DFT results

N12 run on beta-Mg2Si, biaxially strained by -2% in the (111) plane finished: E_strain = 7.864 meV atom⁻¹, direction-averaged in-plane stress σ_ip (positive for tension) = -3.174 GPa
PBEsol run on TiGeO4 [Cmmm, No. 65], uniaxial [001] strain of +0.75% (remark: without LO-TO splitting) finished: highest phonon wavenumber at q = 0 (without LO–TO splitting) = 806 cm⁻¹
r2SCAN run on CaMoB4 [P6/mmm, No. 191] finished: density = 4.949 g/cm³, average distance from each atom to its closest neighbor = 2.033 angstrom, a-axis lattice constant = 3.062 angstrom, c = 7.407 angstrom, mean Mo-site bond distance (CN = 12) = 2.415 angstrom
PBEsol run on LuY2Cu [P4/mmm, No. 123], lattice fixed to that of LaY2Cu finished: in-plane ρ_0 × λ (⊥ c) = 10.98 10⁻¹⁶ Ω m², c-axis resistivity–mean free path product = 30.68 10⁻¹⁶ Ω m²
PET-OMAD-S (machine-learned potential) run on ordered TiRhAs0.5P0.5 [P-4m2, No. 115] finished: lowest zone-center optical phonon frequency (negative if imaginary) = 132.8 cm⁻¹
PBEsol run on BaGa3Al [I4mm, No. 107] finished: calculated energy gap = 0.00 eV
PBEsol run on TaMo2 [Cmmm] finished: mean atomic volume = 16.0 Å^3/atom
r2SCAN run on AgPt2Si [C2/m, No. 12] finished: electronic density of states near the Fermi level (within about 0.2 eV) = 0.302 states/eV per atom